Computed values

- WRuO4, thin (010)-oriented layer, approximately 14 Å in thickness, {110}-oriented in the parent tetragonal frame, selenium in place of the outermost oxygen: r2SCAN+SOC calculated band gap Eg 0.00 eV
- hexagonal MnFeP (P-62m): revTPSS calculated band gap Eg 0.00 eV
- SiC3 (P-4m2): PBE calculated band gap Eg 1.34 eV
- Nb3W (Fm-3m), (110) surface, 6.9 Å film: PBE calculated band gap Eg 0.00 eV